- HfTaNb (space group I4mm): HSE mean density of states in a window of roughly ±0.2 eV centred on EF 0.951 states/eV per atom, mean magnitude of the group velocity on the Fermi surface 4.569 10⁵ m/s, arithmetic mean of the Voigt and Reuss shear moduli 55.03 GPa, Young's modulus (Voigt–Reuss–Hill average) 146.1 GPa, elastic tensor component C11 218.8 GPa, elastic tensor component C12 86.58 GPa
- RuGe2 (space group C2/m), at 20 GPa: GGA-PBEsol mean density of states in a window of roughly ±0.2 eV centred on EF 0.192 states/eV per atom
- Ni4AuAl3 (space group P4/mmm): r²SCAN mean density of states in a window of roughly ±0.2 eV centred on EF 0.450 states/eV per atom
- BaHfSb2 (space group R-3m), on the lattice of BaHfAs2: GGA-PBEsol mean density of states in a window of roughly ±0.2 eV centred on EF 0.237 states/eV per atom, mean magnitude of the group velocity on the Fermi surface 6.546 10⁵ m/s
- V2W2C3 (space group Imm2): vdW-DF2 mean density of states in a window of roughly ±0.2 eV centred on EF 0.567 states/eV per atom
- Sr2CuN2 (space group I4/mmm): rev-vdW-DF2 mean density of states in a window of roughly ±0.2 eV centred on EF 0.744 states/eV per atom
- WZrGe2 (space group P-6m2), on the lattice of WTiGe2: r²SCAN (remark: doubtful) mean density of states in a window of roughly ±0.2 eV centred on EF 0.492 states/eV per atom
- ZrSiNbN3 (space group P3m1): revTPSS mean density of states in a window of roughly ±0.2 eV centred on EF 0.282 states/eV per atom